Calculated properties

rhombohedral strontium digermanide (SrGe2) (R-3m) | PET-OMAD-S (machine-learned potential) | ΔEf -0.53 eV/atom
CaTi2Ga4 (I4/mmm), (100) surface, 10.2 Å film | SCAN+rVV10 | density of states within about 0.2 eV of the Fermi energy 0.732 states/eV per atom